DFT results

1. Hg3CdS4 (space group Amm2): DFT-PBEsol volume per atom 25.3 Å3/atom